Computed values

With DFT-PBEsol, we obtain for Ag substituting for Cu in Cu3Pt in Pm-3m (1 in 24) a substitutional energy of 0.5 eV. Calculations on Ru-site Rh in marcasite-type ruthenium diphosphide (1 of 8 replaced) with DFT-PBEsol (remark: doubtful: it includes the strain energy of another functional's geometry) yield a substitutional energy of 0.2 eV.